crystal	case	functional	remark	+1/0 trap level above the valence band edge of amorphous Al<sub>2</sub>O<sub>3</sub> [eV]	energy from the +1/0 transition level up to the amorphous Al<sub>2</sub>O<sub>3</sub> CBM [eV]	+1/0 trap level above the valence band edge of amorphous SiO<sub>2</sub> [eV]	energy from the +1/0 transition level up to the amorphous SiO<sub>2</sub> CBM [eV]
oxygen vacancy near the a-Al<sub>2</sub>O<sub>3</sub>/a-SiO<sub>2</sub> interface	layer: amorphous SiO<sub>2</sub>, distance from interface 2: 0.1 Å, bonded atoms: 1 Al + 1 Si	HSE06	one site in one model; a metastable level; includes a wider rearrangement of the stack; not converged with the cell's size; this method missed its lab check	1.49	3.95	1.97	5.50